Calculated properties

r²SCAN+rVV10 gives the (11-23) surface of CuPt-ordered Ga2SbAs in R3m a γ_surf of 0.74 J/m².
r²SCAN+rVV10 gives the (10-1) surface of BaCuInS₃ in Cm (remark: may be polar) a γ_surf of 0.53 J/m².
r2SCAN meta-GGA gives the (113) surface of TiZnGa₂ in P4/mmm a γ_surf of 1.34 J/m².
r²SCAN+rVV10 gives the (211) surface of Cs₂S in I4/mcm a γ_surf of 0.18 J/m².
r2SCAN meta-GGA gives the (010) surface of PbB₂O₄ in P2₁/c a γ_surf of 0.40 J/m².
r2SCAN meta-GGA gives the (100) surface of langbeinite-type Rb₂Mg₂W₃O₁₂ a γ_surf of 0.49 J/m².
r²SCAN+rVV10 gives the (101) surface of Rb₂HgI₂Cl₂ in P2₁/m a γ_surf of 0.19 J/m².
r²SCAN+rVV10 predicts that the (010) surface of Al17O21N3 in Cm has a γ_surf of 2.36 J/m².